DFT results

We ran r²SCAN+SOC on a (1 1 0)-oriented surface of Ti3TaRu2 (P4/mmm, tetragonal) (8.6 Å thick) and found that its electronic DOS in a window of about ±0.2 eV centered on the Fermi energy is 0.725 states/eV per atom.

When a (0 1 0)-oriented surface of VNiGe (P21/m, monoclinic) (10.1 Å thick) is calculated with vdW-DF3-opt2, the electronic DOS in a window of about ±0.2 eV centered on the Fermi energy is 0.786 states/eV per atom.

When inverse Heusler Mn2CoSb is calculated with HSE06 (remark: doubtful), the electronic DOS in a window of about ±0.2 eV centered on the Fermi energy is 0.132 states/eV per atom, the spin polarisation near the Fermi level is 92.91 % and the maximum local spin moment is 3.777 μB.

We ran PBEsol on a (10-11)-oriented surface of ZrCo6Si6 (P6/mmm, hexagonal) (3.7 Å thick) and found that its electronic DOS in a window of about ±0.2 eV centered on the Fermi energy is 1.029 states/eV per atom.

When a (1 1 0)-oriented surface of Mg2RhAu (P4/mmm, tetragonal) (6.9 Å thick) is calculated with r2SCAN, the electronic DOS in a window of about ±0.2 eV centered on the Fermi energy is 0.409 states/eV per atom.

When a (11-20)-oriented surface of BaPdZnAl (R3m, rhombohedral) (6.5 Å thick) is calculated with r²SCAN+SOC, the electronic DOS in a window of about ±0.2 eV centered on the Fermi energy is 0.431 states/eV per atom.

We ran PBEsol on a (1 1 0)-oriented surface of Ba2EuReO6 (Fm-3m, cubic) (11.9 Å thick) (remark: not the ground state) and found that its electronic DOS in a window of about ±0.2 eV centered on the Fermi energy is 0.576 states/eV per atom, its spin polarisation near the Fermi level is 36.11 % and its maximum local spin moment is 6.411 μB.

We ran vdW-DF-cx on a (11-20)-oriented surface of Rh2Co3Ni (P3m1, trigonal) (5.1 Å thick) and found that its electronic DOS in a window of about ±0.2 eV centered on the Fermi energy is 1.573 states/eV per atom, its spin polarisation near the Fermi level is -38.95 % and its maximum local spin moment is 1.900 μB.